SrGa<sub>2</sub>I<sub>6</sub> (R3, no. 146); HSE06; theoretical band gap: 3.4 eV
CaTi(PO<sub>4</sub>)<sub>2</sub> (C2/m, no. 12); HSE06; theoretical band gap: 4.1 eV
RbLi2H3 (I4/mmm, no. 139); HSE06; theoretical band gap: 3.8 eV
EuYbCd<sub>2</sub>Sn<sub>2</sub> (P3m1, no. 156); HSE06; theoretical band gap: 0.0 eV
C<sub>12</sub>H<sub>14</sub>O<sub>2</sub>S (P2<sub>1</sub>, no. 4); r2SCAN+rVV10; theoretical band gap: 2.6 eV
CsBa<sub>2</sub>UO<sub>5</sub> (Immm, no. 71); HSE06; theoretical band gap: 3.4 eV
Ge<sub>2</sub>O<sub>3</sub>F<sub>2</sub> (P-1, no. 2); HSE06; theoretical band gap: 3.5 eV
LuVF<sub>6</sub> (C2/m, no. 12); r2SCAN+U; theoretical band gap: 1.7 eV
Li6CdI8 (Fm-3m); HSE06; theoretical band gap: 3.2 eV
C<sub>15</sub>H<sub>13</sub>FN<sub>2</sub>O (C2, no. 5); HSE06; theoretical band gap: 3.9 eV
Sr<sub>2</sub>PdCuSb<sub>2</sub> (P-6m2, no. 187); r2SCAN+rVV10; theoretical band gap: 0.0 eV
NiMnS<sub>4</sub> (C2/m, no. 12); HSE06; theoretical band gap: 0.0 eV
Mg3CdO4 (Cmmm); HSE06; theoretical band gap: 4.0 eV
Tl<sub>2</sub>AtBr (R-3m, no. 166); HSE06; theoretical band gap: 2.3 eV
Fr<sub>2</sub>LiMoBr<sub>6</sub> (Fm-3m, no. 225); r2SCAN+U+rVV10; theoretical band gap: 2.8 eV
CuAsSe (P-3m1, no. 164); HSE06; theoretical band gap: 0.0 eV